compound & system & method & remark & activation barrier (from the molecule's lowest state beside the bond) [eV] \\
\hline
amorphous La2Si2O7 & reaction Si-O + NH3 → Si-NH2 + H-O of one molecule with one Si-O bond, at one 1.61 Å bond picked as typical, with the attacked Si bonded to 4 O, and the leaving O to 1 Si and 2 La at angles of 95° and 139° to the bond & rev-vdW-DF2 on r²SCAN+rVV10 geometries & barely checked against measurements; a learned potential made the glass; other bonds change too; probably about 0.2 eV too low, to judge by coupled cluster on molecules; the search is unsure in glasses with a metal; includes the molecule's move from another atom, where it may react more easily; the attacked bond doesn't fully break & 2.02 \\